| Formula | Symmetry | Functional | Remark | Magnetic moment [μB per atom] |
|---|---|---|---|---|
| OsNiBaO6 | #149 | r2SCAN | the magnetic order is undecided | 0.2 |
| Al5In3O12 | #230 | r2SCAN | - | 0.0 |
| Bi3AlS6 | Cmc21 | r2SCAN+rVV10 | - | 0.0 |
| InAlB2O6 | #148 | HSEsol | - | 0.0 |
| In3Ir2Sc3 | #189 | r2SCAN | - | 0.0 |
| V2Au2O7 | #2 | r2SCAN+U | - | 0.0 |
| beta-lithium arsenate | - | r2SCAN | - | 0.0 |
| SrO (strontium oxide) | #194 | r2SCANh | - | 0.0 |
| AlMg2Sc | #47 | r2SCAN | - | 0.0 |
| La2Pd3Cu2 | Cmcm | r2SCAN | - | 0.0 |
| Ta3Se2 | #139 | rev-vdW-DF2 | - | 0.0 |
| Sn2TeS | #11 | r2SCAN | - | 0.0 |